DFT results

Compound; Space group; Case; Method; Result
rhombohedral LaCsSe₂; #166; element: La; r²SCAN+rVV10; "Vzz(La) 4.62 10²¹ V/m²; EFG asymmetry parameter η at La 0.00; CQ(¹³⁹La) 23.02 MHz; highest nuclear quadrupole resonance frequency of lanthanum-139 4.93 MHz"
tetragonal OsRuLaGe₂; #119; -; r²SCAN+rVV10; "Vzz(La) -19.55 10²¹ V/m²; EFG asymmetry parameter η at La 0.00; highest nuclear quadrupole resonance frequency of lanthanum-139 20.87 MHz"